Calculated properties

Formula & System & Theory & Remark & Result \\
\hline
amorphous Si$_3$N$_4$ with F and NH surface densities of 4.3 and 4.3 nm⁻², respectively & etch step (*N)3SiF + HF(g) + H2O(g) → (*N)2SiF2 + *NH + H2O(g) (HF breaking the Si-N back bond, with H2O as the proton's relay), central Si with r(Si–F) = 1.58 Å and r(Si–N) = 1.73, 1.77, 1.80 Å before reaction, scissile bond 1.77 Å, A$_{cell}$ = 1.16 nm² & rev-vdW-DF2//r²SCAN+rVV10 & not checked against measurements; one patch of a glass that a learned potential made; one site of one small amorphous model; the surface is metastable, as it has a lower form & ΔE$_{ads}$ of the co-adsorbed reactant pair (negative if favorable) -1.16 eV; energy of reaction for the most favourable site examined, with reactants and products at infinite separation -1.81 eV \\
α-cristobalite SiO$_2$(101) surface with 4.9 single silanols/nm² & etch step (*O)2ZrF2 + HF(g) + H2O(g) → (*O)ZrF3···*OH + H2O(g) (HF adding across the Zr-O back bond, with H2O as the proton's relay; once the site has reacted with 1 HF; Zr in place of the reacting Si atom; the site also has a dative bond to *OH), simulation box with 1.63 nm² in-plane area & rev-vdW-DF2//r²SCAN+rVV10 & not checked against measurements; a lower adsorbed state, with the proton already passed, may exist & ΔE$_{ads}$ of the co-adsorbed reactant pair (negative if favorable) -1.63 eV \\
Si(111) with every top Si atom bearing a single H & etch step (*Si)3SiH + HF(g) + HF(g) → (*Si)3SiF + HF(g) + H2(g) (HF replacing H, with a second HF as the proton's relay), periodic surface cell, 1.15 nm² in area & RPBE//r²SCAN+rVV10 & not checked against measurements & pre-reaction coadsorption energy of both molecules, negative when bound -0.12 eV; ΔE$_{rxn}$ (separated reactants → separated products) -0.85 eV; E(adsorbed products) − E(separated reactants) -0.94 eV; ΔE$_{des}$ for both gaseous products 0.09 eV \\
hydroxylated anatase TiO$_2$(001) with 4.7 μ1-OH per nm² & etch step *Ti + *OH + HF(g) + HF(g) → *Ti-F + HF(g) + H2O(g) (HF turning OH into H2O, with a second HF as the proton's relay), periodic surface cell, 1.28 nm² in area & rev-vdW-DF2//r²SCAN+rVV10 & not checked against measurements & pre-reaction coadsorption energy of both molecules, negative when bound -1.20 eV; energy of reaction at the most favorable site found, from isolated reactants to desorbed products -0.43 eV \\
Si$_{0.5}$Ge$_{0.5}$(100)-(2×1), with one H on each dimer atom & etch step (*Ge)2(*SiH)Ge(OH) + H2O(g) + H2O(g) → (*Ge)2Ge(OH)2 + *SiH2 + H2O(g) (H2O breaking the Ge-Si dimer bond, with a second H2O as the proton's relay), periodic surface cell, 1.22 nm² in area & rev-vdW-DF2//r²SCAN+rVV10 & not checked against measurements; one random arrangement of the alloy & pre-reaction coadsorption energy of both molecules, negative when bound -0.82 eV; ΔE$_{rxn}$ (separated reactants → separated products) -0.30 eV; E(adsorbed products) − E(separated reactants) -0.51 eV; desorption energy of the volatile product 0.22 eV \\
H-covered Ge(111) with one adatom bound to each topmost Ge & etch step (*Ge)3GeH + HF(g) + NH3(g) → (*Ge)3GeF + H2(g) + NH3(g) (HF replacing H, with NH3 as the proton's relay), simulation box with 1.25 nm² in-plane area & HSE06-D3(BJ)//r²SCAN+rVV10 with a ωB97M-V cluster correction & not checked against measurements & ΔE$_{ads}$ of the co-adsorbed reactant pair (negative if favorable) -0.77 eV; ΔE (separated reactants → separated products) -0.31 eV; final-state energy relative to the separated reactants (products still adsorbed) -0.59 eV; product desorption energy (total for both gas molecules) 0.28 eV \\
chlorinated monoclinic HfO$_2$ (-111) slab, with terminal Cl at 2.3 per nm² and bridging Cl at 6.9 per nm² & etch step *HfCl2 + *O + HF(g) + H2O(g) → *HfCl2-F + *O-H + H2O(g) (HF splitting its H-F bond over HfCl2 and O, with H2O as the proton's relay), at a site where one Hf atom starts bonded to O at 1.98, O at 2.03, O at 2.06, O at 2.17, O at 2.31, Cl at 2.42, Cl at 2.73 Å, 1.31 nm² cell & ωB97M-V//r²SCAN+rVV10 & not checked against measurements; includes the strain of a crowded layer & pre-reaction coadsorption energy of both molecules, negative when bound -0.82 eV; ΔE$_{rxn}$ (separated reactants → separated products) 1.04 eV; energy of reaction at the most favorable site found, from isolated reactants to desorbed products -1.26 eV; E(adsorbed products) − E(separated reactants) 0.28 eV \\
H-covered 4H-SiC(0001) with one adatom bound to each topmost Si & etch step (*C)3SiF + HF(g) + H2O(g) → (*C)2SiF2 + *CH + H2O(g) (HF breaking the Si-C back bond, with H2O as the proton's relay), simulation box with 0.98 nm² in-plane area & RPBE//r²SCAN+rVV10 & not checked against measurements; on the hexagonally stacked one of this polytype's two terraces & ΔE$_{ads}$ of the co-adsorbed reactant pair (negative if favorable) -0.36 eV; ΔE (separated reactants → separated products) 1.41 eV; final-state energy relative to the separated reactants (products still adsorbed) 1.41 eV; desorption energy E$_{des}$ of the volatile product 0.00 eV \\
chlorinated α-Al$_2$O$_3$(0001) surface with 5.1 terminal Cl/nm² and 5.1 bridging OH/nm² & etch step *AlCl + *OH + HF(g) + HF(g) → *AlCl-F + HF(g) + H2O(g) (HF turning OH into H2O, with a second HF as the proton's relay), simulation box with 1.37 nm² in-plane area & HSE06-D3(BJ)//r²SCAN+rVV10 & not checked against measurements & ΔE$_{ads}$ of the co-adsorbed reactant pair (negative if favorable) -0.83 eV; ΔE (separated reactants → separated products) -0.03 eV \\